## gas-phase dissociative electron attachment e⁻ + SiHMe2Cl → SiHMe2 + Cl⁻
ωB97M-V//ωB97X-D3(BJ) results
remark: not checked against measurements
thermochemical threshold energy at 0 K: 1.44 eV

## amorphous In-Ga-Zn oxide (In:Ga:Zn = 1:3:2), H atom (neighbours Zn at 1.67 Å (which has 4 O), In at 1.82 Å (5 O); nearest O at 2.52 and 2.52 Å) at an O vacancy holding one H (charge -1; as H on metal; the missing O was bonded to 1 In and 2 Ga; nearest metals Ga at 1.5 Å, Ga at 1.7 Å, In at 2.7 Å, Zn at 3.1 Å and In at 3.5 Å)
DFT (r2SCAN) results
remark: such values missed their lab check, which had only other elements; a learned potential made the glass; metals trap two of the electrons, and in HSE06 such forms are almost never as stable as charge +1
quadrupole coupling C_Q of ²H: 0.056 MHz
field-gradient asymmetry η: 0.64

## Ca-doped antipolar orthorhombic Pbca HfO2 with 6.25% Ca on the cation sites and 3.12% charge-compensating O vacancies on the O sites, stress-free, Hf30Ca2O62 SQS supercell, one configuration
HSE06 on r²SCAN+rVV10 geometries results
remark: not checked against measurements
calculated band gap (counting any defect levels): 5.30 eV

## clean monoclinic ZrO2(-111) surface, O atom (bonded to C, and to Zr of the surface; O-C 1.17 Å, O-surface Zr 2.44 Å; one of 2 alike) of intact adsorbed Mo(CO)6, surface coverage 0.75 nm⁻²
PBEsol ΔSCF on r²SCAN+rVV10 geometries results
remark: its lab check passed, but had no case like this
core-level O 1s binding energy (from the vacuum level of the adsorbate-free surface, calibrated to one measured line): 537.97 eV
core-level O 1s binding-energy shift (relative to the substrate's own line): 2.63 eV

## gaseous SiHFCl, name: chlorofluorosilyl radical
PBE0-D3(BJ)//ωB97X-D3(BJ) results
remark: this method's mean absolute error is over its lab check's limit
adiabatic electron affinity: 1.95 eV

## neutral aqueous hydrolysis of SiH2(SiH3)-H (a molecular model of silicon) at the Si–H bond, direct reaction in pure water with 3 more waters included explicitly, no intermediate adduct
DLPNO-CCSD(T)/CBS//B3LYP-D4 plus ωB97M-V/SMD solvation results
remark: this method missed its lab check
Gibbs energy barrier at 25 °C (largest rise from the reactants or any minimum reached first): 145.9 kJ/mol
log10 of the Eyring rate per bond in s⁻¹ (25 °C, in pure water): -12.8

## a-SiO2 (4.1 Si-CH3/nm²), O atom (in a molecule with no bond to the surface; bonded to C; one of 6 alike) of intact adsorbed dicobalt hexacarbonyl tert-butylacetylene, surface coverage 0.69 nm⁻²
PBEsol ΔSCF on r²SCAN+rVV10 geometries results
remark: not checked against measurements; one small patch, and a learned potential made the glass
core-level O 1s binding-energy shift (relative to O bonded to C in gaseous CCTBA): -1.09 eV

## gas-phase dissociative electron attachment e⁻ + NEt3 → CH3CH2N(CH2)CH2CH3⁻ + CH3, parent molecule: triethylamine
r²SCAN-D4//ωB97X-D3(BJ) results
remark: not checked against measurements
thermochemical threshold energy at 0 K: 3.29 eV

## HZO in Pc, no. 7, O self-interstitial (O_{i}), polar orthorhombic phase, Hf and Zr in alternate (001) planes, charge 0, on the O site with 2 Zr at 2.04 to 2.16 Å and 1 Hf at 2.13 Å, atom: Zr with 8 O at 2.08 to 2.36 Å, 2.2 Å from the defect
HSE06 ΔSCF on r²SCAN geometries results
remark: such values missed their lab check, which had only other elements
core-level Zr 3d binding-energy shift (relative to the perfect crystal): -0.03 eV

## free pair of neutral lithium and cobalt atoms, lowest-energy state found, classical scattering from the repulsive branch, as a function of c.m. collision energy
scalar-relativistic r²SCAN results
remark: not checked against measurements
momentum-transfer cross section (at 100 eV): 1.42 Å²
momentum-transfer cross section (at 300 eV): 0.724 Å²
momentum-transfer cross section (at 1000 eV): 0.298 Å²
momentum-transfer cross section (at 3000 eV): 0.115 Å²

## the gas-phase dissociative ionization e⁻ + SiMe3(iPr) → SiMe2(iPr) + CH3⁺ + 2 e⁻
PBE0-D3(BJ)//ωB97X-D3(BJ) results
remark: not checked against measurements
thermochemical threshold energy at 0 K: 13.78 eV

## the aqueous cleavage of the Si-O bond of SiF3-OB(OH)3⁻ (a cluster model of borosilicate glass) by water, 3 further explicit waters, in pure water, associative path
ωB97M-V/SMD//B3LYP-D4 results
remark: this method missed its lab check
Gibbs energy of the reactant complex relative to the separated reactants (25 °C): 10.7 kJ/mol
Gibbs energy of the first transition state relative to the separated reactants (Si-O forms, 25 °C): 26.4 kJ/mol
Gibbs energy of the first intermediate relative to the separated reactants (adduct, 25 °C): 20.7 kJ/mol
Gibbs energy of the second intermediate relative to the separated reactants (adduct, 25 °C): -3.0 kJ/mol
Gibbs energy of the third transition state relative to the separated reactants (H transfer, 25 °C): 20.4 kJ/mol
Gibbs energy of the third intermediate relative to the separated reactants (adduct, 25 °C): 6.5 kJ/mol